DFT results

## tetragonal ScPd$_{5}$Te (P4/mmm)
r²SCAN results
cell parameter a: 4.063 angstrom
lattice constant c: 7.390 angstrom

## tetragonal calcium disilicide (I4$_{1}$/amd), La substituting for Ca (La$_{Ca}$), on 1 of 10 sublattice sites
r²SCAN results
cell parameter a: 4.291 angstrom
lattice constant c: 13.47 angstrom
average distance from the dopant site to its 12 nearest neighbors: 3.212 angstrom
relative change in volume per atom: 0.997 %

## Rb2VAs2 (Ibam), Bi substituting for V, 1 in 6
r²SCAN results
cell parameter a: 7.475 angstrom
b: 13.86 angstrom
lattice constant c: 6.558 angstrom
average distance from the dopant site to its 4 nearest neighbors: 2.823 angstrom
relative change in volume per atom: 3.500 %

## trigonal Cs$_{3}$H$_{2}$Br (P-3m1), Ba substituting for Cs (Ba$_{Cs}$) (next to 6 H), on 1 of 12 sublattice sites
r²SCAN results
cell parameter a: 4.695 angstrom
lattice constant c: 11.80 angstrom
average distance from the dopant site to its 6 nearest neighbors: 2.787 angstrom
relative change in volume per atom: -1.130 %

## monoclinic InGa$_{5}$As$_{3}$Sb$_{3}$ (Cm), Hg substituting for Ga (Hg$_{Ga}$) (site 4 of 5), 20% Hg-doped
r²SCAN results
cell parameter a: 22.18 angstrom
b: 4.193 angstrom
lattice constant c: 7.456 angstrom
average distance from the dopant site to its 4 nearest neighbors: 2.725 angstrom
relative change in volume per atom: 2.525 %

## HfNbSn2S8 (P3m1), V substituting for Sn (site 2 of 2), 1 in 6
r2SCAN+D3(BJ) results
cell parameter a: 3.583 angstrom
lattice constant c: 23.57 angstrom
average distance from the dopant site to its 6 nearest neighbors: 2.413 angstrom
relative change in volume per atom: -1.184 %

## hexagonal trititanium aluminide (P6$_{3}$/mmc), Ag substituting for Ti (Ag$_{Ti}$), on 1 of 18 sublattice sites
r²SCAN results
cell parameter a: 5.756 angstrom
lattice constant c: 4.627 angstrom
average distance from the dopant site to its 12 nearest neighbors: 2.879 angstrom
relative change in volume per atom: 0.083 %

## L21 FeCo$_{2}$Ge, Ga substituting for Co (Ga$_{Co}$), on 1 of 16 sublattice sites
r²SCAN results
cell parameter a: 5.742 angstrom
average distance from the dopant site to its 8 nearest neighbors: 2.557 angstrom
relative change in volume per atom: 2.053 %